InGaZnO4 (amorphous, quench rate = 3 K/ps), In atom (bonded to 6 O; 3.91 Å from the defect) at an O vacancy holding one H (charge -1; as H on metal; the missing O was bonded to 2 In and 1 Ga; nearest metals Ga at 1.7 Å, In at 1.8 Å, In at 2.2 Å, Ga at 3.3 Å and Zn at 3.5 Å) by HSE06 on r²SCAN geometries (remark: such values missed their lab check, which had only other elements; a learned potential made the glass; it may ionize in a larger cell; metals trap two of the electrons, and in HSE06 such forms are almost never as stable as charge +1) → quadrupole coupling C_Q of ¹¹⁵In 106 MHz
amorphous In-Ga-Zn-O (In:Ga:Zn = 4:2:3), In atom (bonded to 5 O; to 6 O without the defect; 2.70 Å from the defect) at an O vacancy (charge 0; the missing O was bonded to 3 In and 1 Zn; nearest metals Zn at 1.8 Å, In at 2.1 Å, In at 2.6 Å, In at 2.7 Å and Ga at 3.1 Å) by LAK on r²SCAN geometries (remark: such values missed their lab check, which had only other elements; a learned potential made the glass) → quadrupole coupling C_Q of ¹¹⁵In -175 MHz
amorphous In-Ga oxide (In:Ga = 3:1), In atom (bonded to 6 O at 2.07 to 2.52 Å), defect-free, quenched sample 2 by LAK on r²SCAN geometries (remark: such values missed their lab check, which had only other elements; a learned potential made the glass; the sign means little, as η is near 1) → quadrupole coupling C_Q of ¹¹⁵In -286 MHz